Simulation summary

formula & case & theory & remark & ΔE_seg^s, bulk W substitutional site → W fracture surface (negative if segregation is favored) [eV] \\
\hline
Al at the coincidence interface of W(001) with TiN(001) & one solute atom per 0.80 nm², matched at 8:9 surface cells, rotated by 45°, TiN strained by -0.2% and -0.2% & r²SCAN & not checked against measurements; an idealized interface, with no sites tried inside the TiN & -2.29 \\